Simulation summary

Measurements on AlN (P63mc) find an electronic permittivity of 4.6 and a refractive index of 2.2. Calculations on wurtzite AlN in P63mc with DFT (r2SCAN) yield a lowest zone-centre optic mode frequency (negative when imaginary) of 249.6 cm⁻¹, an average electronic part of the relative permittivity of 4.201, an orientationally averaged refractive index in the long-wavelength limit of 2.050 and a n_e − n_o of 0.047.